[r²SCAN+rVV10 with HSE06 band edges] beta-PbO, O_i: (2+/0) CTL above the VBM = 0.65 eV, (2+/0) CTL below the CBM = 2.31 eV, (0/2−) CTL above the VBM = 1.77 eV, (0/2−) CTL below the CBM = 1.19 eV
[DD-RSH-CAM] WMoSe2S2 (space group P-6m2), Nb_W: (0/−) CTL above the VBM = 0.09 eV, (0/−) CTL below the CBM = 1.22 eV
[HSE] Ba2LaNbO6 (space group C2/m), Zr_La: (2+/+) CTL above the VBM = 0.57 eV, (2+/+) CTL below the CBM = 4.01 eV
[HSE] AgZn2InS4 (space group I-42m), Zn_Ag: (+/0) CTL above the VBM = 2.15 eV, (+/0) CTL below the CBM = 0.03 eV